Computed values

1. GdSi/BP(110) stack: r2SCAN with HSE06 band edges (remark: this method failed a lab check: a barrier's change between two contacts on one III–V crystal; this method failed a lab check: a barrier's change between two nitrides or other such compounds on Si or Ge; 4f levels left out) Schottky barrier Φ$_n$ 1.38 eV, Schottky barrier Φ$_p$ 0.56 eV